Within DFT (r2SCAN), Pd₆NiCo₂ (#69) is found to have an elastic constant C44 of 91.5 GPa, an elastic constant C55 of 96.7 GPa and an elastic constant C66 of 93.5 GPa. Sn₂In₃NiCa₃ (#189) was studied in DFT (r2SCAN), where its Ni 3d electron count per atom (filled states) equals 9.0, its DOS-weighted average of E − EF over occupied Ni 3d states equals -1.32 eV, its In 5s electron count per atom (filled states) equals 1.2, its DOS-weighted average of E − EF over occupied In 5s states equals -5.55 eV, its In 5p electron count per atom (filled states) equals 2.5 and its DOS-weighted average of E − EF over occupied In 5p states equals -2.69 eV. Within DFT (r2SCAN), Pt₅RhV₂ (#55) is found to have a saturation magnetic polarisation Js of 0.19 T and a spin polarization of the density of states at the Fermi level of 54 %. VCsOBr₄ (#5) was studied in r²SCAN+rVV10, where its m* of holes at 2° from the c-axis equals 1.2 m₀, its valence-band hole effective mass at an angle of 2° to the reciprocal axis a* equals 4.9 m₀ and its mh* (∥ b) equals 13 m₀. Within DFT (r2SCAN), Zn₆PtRhSr₂ (#225) is found to have a Fermi-level DOS including spin-orbit effects of 0.28 per eV per atom. Within DFT (r2SCAN), InHf5S8 (C2/m) is found to have a spectral reflectance R(λ) at 450 nm of 24 %, a spectral reflectance R(λ) at 550 nm of 21 %, a spectral reflectance R(λ) at 633 nm of 27 % and a spectral reflectance R(λ) at 650 nm of 30 %. V₅MnO₁₂ (#5) was studied in r²SCAN+U, where its conduction-band effective mass equals 5.30 m₀. Co₃La₄O₁₀ (#42) was studied in hybrid DFT (HSE06), where its magnitude of the largest Co magnetic moment within atomic spheres equals 2.22 Bohr magnetons. V₃NbMn₂O₁₂ (#6) was studied in r²SCAN+U, where its E_VBM − E_VBM(opposite spin) equals 1.74 eV and its energy separation between the spin-up and spin-down conduction band minima equals 0.22 eV. Within hybrid DFT (HSE06), LaBa₂NaS₄ (#10) is found to have a calculated energy gap of 2.4 eV. Within DFT (r2SCAN), Sc4MgIr2Ga (R-3m) is found to have a Ga 4p electron count per atom (filled states) of 2.7 and a DOS-weighted average of E − EF over occupied Ga 4p states of -2.54 eV. Rb3Np2PuSe6 (C2/m) was studied in r²SCAN+rVV10, where its Pu 5f electron count per atom (filled states) equals 5.3, its VBM-referenced center of mass of the occupied Pu 5f partial DOS equals -0.85 eV, its Se 4p electron count per atom (filled states) equals 4.7 and its VBM-referenced center of mass of the occupied Se 4p partial DOS equals -2.67 eV. Within r²SCAN+rVV10, Bi₃AuNi (#11) is found to have a hyperbolic spectral bandwidth Δ(ħω) of 0.00 eV and an average imaginary part of the interband relative permittivity (800–2500 nm) of 47. AlZrRu₂ (#123) was studied in DFT (r2SCAN), where its PDOS(EF) of ruthenium 4d orbitals per eV per atom of Ru equals 0.56, its PDOS(EF) of zirconium 4d orbitals per eV per atom of Zr equals 0.40 and its PDOS(EF) of aluminum 3p orbitals per eV per atom of Al equals 0.25. Zn₅Pd₂Rh (#139) was studied in DFT (r2SCAN), where its spectral reflectance R(λ) at 450 nm equals 40 %, its spectral reflectance R(λ) at 550 nm equals 57 %, its spectral reflectance R(λ) at 633 nm equals 63 % and its spectral reflectance R(λ) at 650 nm equals 64 %. Recoil-free γ-ray resonance absorption by ruthenium-99 in RuAg₃O₄ (#2) was studied in DFT (r2SCAN), where its ⟨δ⟩ relative to Ru metal equals 0.00 mm/s. Within DFT (r2SCAN), Ni₂Zr₂Hf (#127) is found to have a Hf 5d electron count per atom (filled states) of 3.0, a DOS-weighted average of E − EF over occupied Hf 5d states of -1.76 eV, a Zr 4d electron count per atom (filled states) of 3.2, a DOS-weighted average of E − EF over occupied Zr 4d states of -2.14 eV, a Ni 3d electron count per atom (filled states) of 8.8 and a DOS-weighted average of E − EF over occupied Ni 3d states of -2.34 eV. CrAlBa₂Te₅ (#36) was studied in r²SCAN+rVV10, where its compression modulus equals 33 GPa. Within DFT (r2SCAN), Na2PH (Cmcm) is found to have a P 3p electron count per atom (filled states) of 4.5, a VBM-referenced center of mass of the occupied P 3p partial DOS of -1.42 eV, a H 1s electron count per atom (filled states) of 1.0 and a VBM-referenced center of mass of the occupied H 1s partial DOS of -7.07 eV. Within r²SCAN+rVV10, Ga₂AgTe₃I (#8) is found to have an average Bader volume of Ag of 25.0 Å3, an average Bader volume of Ga of 17.9 Å3, an average Bader volume of Te of 40.2 Å3 and an average Bader volume of I of 45.9 Å3. K₃Al₂P₃O₁₂ (#33) was studied in r²SCAN shifted to the HSE06 gap, where its direct absorption onset at α = 1 μm⁻¹ equals 7.48 eV, its calculated optical absorption onset relative to Eg equals 1.19 eV, its direct absorption onset at α = 10 μm⁻¹ equals 8.83 eV, its direct-transition absorption coefficient α(589 nm) equals 0.00 per μm and its limiting efficiency of a 0.5-micrometre-thick solar cell based on the direct absorption spectrum equals 0.0 %. Within r²SCAN+rVV10, C₂₄H₂₈N₂O₆ (#2) is found to have a volume of 9 A^3/atom. C₄H₂₀MnN₄Te₂ (#15) was studied in r²SCAN+rVV10, where its elastic constant C46 equals -2.8 GPa. AmCoCu₂Ba₂O₇ (#25) was studied in r²SCAN+U, where its Vzz at the Ba nucleus equals -9.04 ×10²¹ V/m², its electric field gradient asymmetry η at the barium nucleus equals 0.95, its magnitude of CQ(Ba) equals 51.6 MHz, its highest Ba NQR frequency equals 29.4 MHz, its Vzz at the Cu nucleus equals -11.6 ×10²¹ V/m² and its electric field gradient asymmetry η at the copper nucleus equals 0.29. Within DFT (r2SCAN), NbNaN₂ (#166) is found to have a formation energy of -1.0 eV/atom. Within r²SCAN shifted to the HSE06 gap, CuCN₂ (#63) is found to have a refractive index in the long-wavelength limit of 3.00, a clamped-ion dielectric permittivity ε(∞) of 9.00, a birefringence in the long-wavelength limit of 2.530, a direct absorption onset at α = 1 μm⁻¹ of 2.29 eV, a calculated optical absorption onset relative to Eg of 0.30 eV and a direct absorption onset at α = 10 μm⁻¹ of 2.29 eV. Within r²SCAN+rVV10, K3Y3PuS8 (R-3m) is found to have an electron mass m* in the basal (ab) plane of 6.5 m₀. LaPd8 (I4/mmm) was studied in DFT (r2SCAN), where its Vzz at the La nucleus equals 3.09 ×10²¹ V/m², its electric field gradient asymmetry η at the lanthanum nucleus equals 0.00, its magnitude of CQ(La) equals 15.4 MHz and its highest La NQR frequency equals 3.30 MHz. Within DFT (r2SCAN), ordered Sr₀.₅Ca₀.₅Ni₄Sn₂ (#97) is found to have an ε″ (interband, 0.5 eV) of 66, an ε″ (interband, 0.75 eV) of 41, an ε″ (interband, 1 eV) of 28, an ε″ (interband, 1.25 eV) of 21, an ε″ (interband, 1.5 eV) of 16 and an ε″ (interband, 2 eV) of 9.1. Within r²SCAN+rVV10, C₉H₁₁ClN₂O (#2) is found to have a formation energy of -0.2 eV/atom. Zr₃GeAs₂ (#71) was studied in DFT (r2SCAN), where its Vzz at the Ge nucleus equals 1.06 ×10²¹ V/m², its electric field gradient asymmetry η at the germanium nucleus equals 0.12, its magnitude of CQ(Ge) equals 5.02 MHz, its highest Ge NQR frequency equals 0.836 MHz, its Vzz at the As nucleus equals -0.70 ×10²¹ V/m² and its electric field gradient asymmetry η at the arsenic nucleus equals 0.08. Within r²SCAN shifted to the HSE06 gap, UTlRbO₄ (#107) is found to have a refractive index at 589 nm (E ⊥ c) of 2.04 and a nc(589 nm) of 2.06.